Calculated properties

β-Si3N4(0001) with 6.0 NH2 and 6.0 NH per nm², etch step (*N)2(*NH)SiF + H2O(g) → (*N)2SiF(OH)···*NH2 (H2O adding across the Si-N back bond (to *NH); biaxially strained by +2%), 1.56 nm² cell | transition-state theory on HSE06-D3(BJ)//r2SCAN+rVV10 with a ωB97M-V cluster correction (remark: r2SCAN+rVV10 missed its lab check on barriers) | log10(r/s⁻¹) for barrier crossing per vacant site from the gas at 1 Torr and 25 °C: -19.9 | log10(r/s⁻¹) for barrier crossing per vacant site from the gas at 1 Torr and 250 °C: -10.7 | log10(r/s⁻¹) for barrier crossing per vacant site from the gas at 1 Torr and 600 °C: -5.7 | log10 k (k in s⁻¹, reaction from the adsorbed state, 25 °C): -16.4 | log10 k (k in s⁻¹, reaction from the adsorbed state, 250 °C): -4.7 | log10 k (k in s⁻¹, reaction from the adsorbed state, 600 °C): 1.4
gas-phase reaction W(OEt)6 → W(OH)(OEt)5 + C2H4 | transition-state theory on PBE0-D3(BJ) (remark: not checked against measurements) | log10(k∞/s⁻¹) at 200 °C: -14.8 | log10(k∞/s⁻¹) at 300 °C: -9.8 | log10(k∞/s⁻¹) at 400 °C: -6.3
Si(100)-(2×1) with one OH and one H coadsorbed on each dimer in a non-alternating arrangement along the row, C atom (in CO; bonded to O, and to 2 Si of the surface) of reacted CO (inserted into a surface Si-Si bond), coverage 0.85 per nm² | PBEsol ΔSCF on r2SCAN+rVV10 geometries (remark: other products may be lower; less sure, as electrons probably drifted into a level that the hole pulls down) | C 1s XPS binding energy referred to the vacuum level of the surface before adsorption and calibrated to a single measured peak: 289.83 eV
TiN [Fm-3m, cubic], free-standing (100) nanofilm (thickness 0.64 nm), 3 atomic layers, with 5.6 F atoms/nm² adsorbed in an ordered layer on the top face | RPBE on rescaled r2SCAN geometries (remark: not checked against measurements) | energy of adsorption per fluorine atom from 1/2 F2, negative when bound, neglecting zero-point vibrations: -3.89 eV
the reaction TiI4* + AlCl3* → AlCl3I* + TiI3* on Al-terminated Al3Ti(110) | harmonic transition-state theory on r2SCAN+rVV10//rev-vdW-DF2 (remark: the same calculation in rev-vdW-DF2 missed its lab check on barriers; may include the slab's own magnetism; the program warned about an electronic state; only an estimate, as no saddle converged) | log₁₀(k1/s⁻¹), forward step, per site with θ = 1 for each adsorbed reactant, T = 200 °C: -4.3 | log₁₀(k1/s⁻¹), forward step, per site with θ = 1 for each adsorbed reactant, T = 300 °C: -1.3 | log₁₀(k1/s⁻¹), forward step, per site with θ = 1 for each adsorbed reactant, T = 400 °C: 0.9 | log10 of the reverse rate coefficient in s⁻¹ per surface site at 300 °C, for unit coverages of the reacting species: 5.6
free-standing single layer of 1T-HfS2 with one adsorbed antimony atom | HSE06 (remark: depends on the cell's size; a charge is only barely stable; such values missed their lab check) | (0/-1) thermodynamic transition level above the valence band edge: 2.10 eV | (0/-1) thermodynamic transition level below the conduction band edge: 0.08 eV | position of the 0/-1 defect transition level relative to E_vac: -4.96 eV
non-crystalline In-Ga oxide of metal composition In:Ga = 3:1, O atom (neighbours In at 2.03 Å (which has 4 O), In at 2.07 Å (5 O), In at 2.20 Å (6 O); 2.48 Å from the defect) at an O vacancy (charge +1; the missing O was bonded to 2 In and 1 Ga; nearest metals Ga at 1.8 Å, In at 2.1 Å, In at 2.7 Å, In at 2.9 Å and In at 3.7 Å) | r2SCAN (remark: a learned potential made the glass; this form is never the stable one in HSE06) | s-orbital spin population in the atom's PAW sphere: 0.003 electrons | p-orbital spin population in the atom's PAW sphere: 0.045 electrons
gaseous ZnMe(OtBu), name: (tert-butoxo)(methyl)zinc | PBE0-D3(BJ)//ωB97X-D3(BJ) (remark: not checked against measurements; the ion is at best metastable) | adiabatic electron affinity (AEA): -0.15 eV | vertical detachment energy of the anion: 0.86 eV
gaseous (COF)2, name: oxalyl fluoride | PBE0-D3(BJ)//ωB97X-D3(BJ) (remark: not checked against measurements) | vertical first electron affinity: 0.98 eV | vertical detachment energy of the anion: 2.24 eV
adsorbed SiI3OC(CH3)(CHC(CH3)(O)) on NiSi(111) with Ni/Si termination | rev-vdW-DF2 (remark: a lower, chelated state may have been missed) | d(O_ads–Si_surf), shortest: 1.71 Å | d(C_ads–Si_surf), shortest: 2.02 Å | d(I_ads–Si_surf), shortest: 2.91 Å | longest carbon-carbon bond length in the adsorbate: 1.53 Å | maximum C-O bond length within the adsorbate: 1.46 Å | intra-adsorbate O–Si bond length: 1.62 Å
amorphous SiO2 film surface with an areal OH density of 4.1/nm², reaction O-[C3H9Si]* + ZnEt2 → O-ZnEt* + [C3H9Si]Et (ZnEt2 = diethylzinc) at a full inhibitor layer of (dimethylamino)trimethylsilane (bound by SiMe3(NMe2) + H* → SiC3H9* + C2H7N; 2.8 per nm²), less one molecule per cell,, 1.45 nm² cell, gas at 10 Pa | transition-state theory on rev-vdW-DF2//r2SCAN+rVV10 (remark: not checked against measurements; one patch of a glass that a learned potential made; the slab has a lower form; with estimated vibrations) | decadic logarithm of the rate coefficient in s⁻¹ for reaction out of the adsorbed state at 250 °C: -10.1
neutral loss of H2O on electron ionization of gaseous BCl3(OH2) (products: BCl3⁺ + H2O + 2 e⁻) | r2SCAN-D4//ωB97X-D3(BJ) (remark: not checked against measurements) | thermochemical threshold at 0 K: 11.34 eV
gas-phase reaction SnMe3(NHMe) → SnMe3 + NHMe | ωB97M(2)//PBE0-D3(BJ) (remark: not checked against measurements) | bond dissociation enthalpy, ΔH_298: 296.9 kJ/mol
amorphous InGaZnO4 with 6.9 OH per nm², surface Zn atom (bonded to 4 O; 1.8 Å below the surface's top heavy atom; one of 2 alike) | PBEsol ΔSCF on r2SCAN+rVV10 geometries (remark: its lab check passed, but had no case like this; one small patch, and a learned potential made the glass; the surface is metastable, as it has a lower form) | Zn 2p3/2 chemical shift referenced to the substrate's own Zn 2p3/2 line: 0.38 eV
SiHF3(ads) → SiF3(ads) + H(ads) on tetragonal MoSi2(110) (Mo/Si termination) | harmonic transition-state theory on RPBE//rev-vdW-DF2 (remark: it probably has a faster way to split; DFT didn't follow the whole path; an earlier saddle may be higher) | lg(k_fwd/s⁻¹) at 200 °C: 1.8 | lg(k_fwd/s⁻¹) at 300 °C: 3.8 | lg(k_fwd/s⁻¹) at 400 °C: 5.1 | log10 of the reverse rate coefficient in s⁻¹ per surface site at 300 °C, for unit coverages of the reacting species: 1.9 | log₁₀ of the surface reaction probability per collision from the gas phase at 300 °C: -8.0
CsCl-type NiAl bicrystal with Si-for-Ni substitution at its Σ5 (310)[001] symmetric tilt boundary, 3.86 solute atoms per nm² | r2SCAN + Landauer transport (remark: this method missed its lab check on pure metals' clean boundaries; the solute changed the boundary's structure; may not be converged) | segregation-induced change in GB specific resistance: 0.621 fΩ m² | AR: 1.20 fΩ m² | ⟨R⟩, average electron reflection probability: 54.5 % | Landauer conductance divided by cross-sectional area: 0.4556 ×10¹⁵ S/m²